| formula | symmetry | functional | result |
|---|---|---|---|
| rock-salt CdS | No. 225 | HSE | median optical transition energy E_med 5.556 eV |
| BiGa2AlN4 | Ama2 | HSE12 | median optical transition energy E_med 6.391 eV |
| In4 O12 Sn3 | No. 1 | GGA-PBEsol | median optical transition energy E_med 7.651 eV |
| Ag1 Cl4 Cu2 Li1 | No. 82 | r2SCAN0 | median optical transition energy E_med 11.39 eV |
| O8 W2 Zr1 | No. 15 | HSE | median optical transition energy E_med 8.680 eV |
| Hf3ZrO8 | Pm | r2SCANh | median optical transition energy E_med 10.09 eV |
| ordered CsRb₂Au₃Sb₀.₅As₁.₅ | No. 6 | r2SCAN0 | median optical transition energy E_med 4.654 eV |
| ordered Sr₀.₅Ca₀.₅Ge₂O₅ | No. 1 | HSE | median optical transition energy E_med 11.73 eV |
| Al5 Ga1 N5 P1 | No. 146 | HSE | median optical transition energy E_med 8.522 eV; energy of mixing ΔE_mix (reference states: Al₆N₅P and Ga₆N₅P, both in space group R3) -8.025 meV per atom |
| Cd3 K3 Na3 Pb2 S12 Sn1 | No. 5 | HSE | median optical transition energy E_med 6.497 eV |
| B1 Mg1 O3 Rb1 | No. 198 | EV93 | median optical transition energy E_med 13.15 eV |
| Zn4Sn2SiGeN8 | Pm | mBJ | median optical transition energy E_med 8.369 eV |